Compound  Space group  Case  Functional  Remark  Result  expt.
ordered Ge$_{0.25}$Si$_{0.75}$O$_2$  Cmmm  -  HSE  -  calculated largest eigenvalue gap in the neighborhood of the Fermi level 5.993 eV; calculated occupied-unoccupied gap 5.993 eV  -
Hg$_2$Th  -  (11$\bar{2}$0) surface slab, ~7 Å thick, outermost Hg replaced by In  rev-vdW-DF2  -  DOS within ~0.2 eV of E$_F$ 1.064 states/eV per atom  -
AgBr$_4$Ga  Cmcm  -  PBE+D3(BJ)  doubtful  directional harmonic mean hole mass ⟨1/m$_h$*⟩⁻¹ 2.079 m₀  -
CNTaW  Pmm2  -  PET-OMAD-S (machine-learned potential)  -  E$_f$ -0.75 eV/atom  -
metallic silver (Ag)  R$\bar{3}$m  -  SCC-DFTB (tight binding)  -  DOS within ~0.2 eV of E$_F$ 0.341 states/eV per atom; average v$_F$ 11.24 10⁵ m/s  -
HgSeSnTe  Pm  Ga$_{Hg}$ (next to 1 Se and 5 Te), biaxial ε$_∥$ = -1.6% on (100) ≡ {100}_tet, doping level 1/8  rVV10  -  cell parameter a 4.395 Å; cell parameter along the b axis 4.261 Å; c-axis length 12.33 Å; mean dopant-site bond length (CN = 6) 2.993 Å; relative change in volume per atom -0.780 %  -
C40 NbSi2  P6422  (0001) surface, 8.8 Å film  r²SCAN  -  E$_{vac}$ − E$_F$ 3.98 eV  NbSi2 (P6222): work function 4.2 eV
Cu$_2$InO$_4$Sc  P$\bar{3}$m1  at a (0001) biaxial strain of -1%  HSE  -  calculated largest eigenvalue gap in the neighborhood of the Fermi level 2.216 eV; calculated occupied-unoccupied gap 2.216 eV  -
ordered Sn$_{0.25}$Si$_{0.25}$Ge$_{0.5}$  Pm  -  GGA-PBE  -  DOS within ~0.4 eV of E$_F$ 0.075 states/eV per atom  -
bismuth disulfide (BiS$_2$)  C2/m  (001) surface plane, 13.2-Å-thick slab  GGA-PBE  -  average nearest-neighbor distance ⟨d$_{NN}$⟩ 2.423 Å; slab thickness d between the centres of the outermost atoms 12.70 Å; minimum nearest-neighbour distance 2.084 Å  -
YLuN2  P4/mmm  -  GGA-PBE  -  G$_{VRH}$ 131.8 GPa; isotropic Young's modulus in the Voigt–Reuss–Hill (VRH) scheme 313.6 GPa; enthalpy of mixing ΔH$_{mix}$ from the Fm$\bar{3}$m end members YN and LuN 20.71 meV per atom; ν$_{VRH}$ 0.189; isotropic aggregate V$_P$ 6.311 km s⁻¹; polycrystalline shear wave velocity 3.907 km s⁻¹  -
vacancy-ordered double perovskite rubidium hexachlorostannate(IV)  Fm$\bar{3}$m  (111) surface plane, 17.5-Å-thick slab  GGA-PBEsol  -  surface formation energy 0.06 J/m2  -
HfN$_3$NbZr  I4mm  neutral Va$_{Nb}$, relative to the pure elements, supercell of 30 atoms  r²SCAN  -  formation energy E$_f$ 0.01 eV  -
CdPbTe$_2$  R$\bar{3}$m  Sb$_{Te}$, 1 out of 14  PET-OMat-S (machine-learned potential)  -  substitution energy 1.12 eV  -
CrB-type yttrium monosilicide(100) surface  -  4.3-Å-thick slab  GGA-PBE  -  DOS within ~0.2 eV of E$_F$ 0.658 states/eV per atom  -
Al$_3$NiPt(11$\bar{2}$0) surface  P3m1  8.3-Å-thick slab  GGA-PBE  -  E$_{vac}$ − E$_F$ 4.68 eV  -
Mg$_2$N$_4$SiSn(100) surface  I$\bar{4}$  7.1-Å-thick slab  GGA-PBE  -  surface formation energy 2.77 J/m2  -
O$_6$Sc$_3$Y  R3  neutral Y$_{Sc}$ (site 3 of 3), relative to the pure elements, supercell of 40 atoms  GGA-PBEsol  -  formation energy E$_f$ 0.43 eV  -
NbSe$_3$TeW  P3m1  neutral Te$_{Nb}$, relative to the pure elements, supercell of 24 atoms  rev-vdW-DF2  -  formation energy E$_f$ 4.24 eV  -
orthorhombic NiGe  Pnma  (001) surface, 5.7 Å film  MACE-MPA-0 (machine-learned potential)  -  surface formation energy 1.21 J/m2  -
Al$_2$CuMg  Cmcm  neutral Va$_{Mg}$, 32-atom simulation cell  r²SCAN  -  mean outward displacement of first-shell atoms from the defect site -0.022 Å; displacement d$_{max}$ of the most displaced host atom 0.066 Å  -
O$_6$PbSnTiZr  R3m  -  MACE-MPA-0 (machine-learned potential)  -  E$_f$ -2.50 eV/atom  -
CuRh2Se4  I41/amd  neutral Rh-on-Cu antisite, 28-atom cell  r²SCAN  -  mean outward displacement of first-shell atoms from the defect site -0.006 Å; displacement d$_{max}$ of the most displaced host atom 0.021 Å  -
ordered Li$_2$Se$_{0.25}$S$_{0.75}$  Pm$\bar{3}$m  -  GGA-PBEsol  -  relative permittivity ε$_r$ (electronic contribution, averaged over directions) 4.084; mean long-wavelength refractive index 2.021; linear birefringence (e-ray index minus o-ray index) 0.000  -
ordered W$_{0.5}$Mo$_{0.5}$S$_2$  P$\bar{6}$m2  neutral W$_{i}$, 24-atom simulation cell  GGA-PBE  -  calculated occupied-unoccupied gap 0.000 eV  -
CdMg$_3$S$_3$Se  Pmm2  -  PET-MAD-S 1.6 (machine-learned potential)  -  incompressibility 56 GPa  -
marcasite-type ruthenium diantimonide(010) surface  -  13.3-Å-thick slab  r²SCAN  -  electron affinity χ 4.78 eV  -
Cd$_6$SbSn  P4/mmm  -  PBE+SOC  -  DOS within ~0.4 eV of E$_F$ 0.415 states/eV per atom  -
Ce2O2Te  I4/mmm  -  HSEsol  -  highest spin moment of any atom 0.966 Bohr magnetons  -
MoO$_9$W$_2$  P$\bar{3}$m1  -  PET-OMAD-S (machine-learned potential)  -  incompressibility 227 GPa  -
CaC2  I4/mmm  -  PET-OMat-S (machine-learned potential)  -  E$_f$ -0.08 eV/atom  formation enthalpy -62.7 kJ/mol (298 K)
As$_5$Ge$_6$P  -  nanosheet  r²SCAN  doubtful: it includes the strain energy of another functional's geometry  E$_{mix}$ (reference: GeP and GeAs sheets of the same type) 1.55 meV per atom  -